First-principles data

formula & space group & system & theory & density of states N(E) averaged over approximately E$_{F}$ ± 0.4 eV [states/eV per atom] \\
\hline
monoclinic Nb$_{2}$VN$_{3}$ & #8 & -1.2% uniaxial strain along [100] & TPSS & 0.287 \\
Ni2AlIn & Pmma & - & GGA-PBEsol & 0.471 \\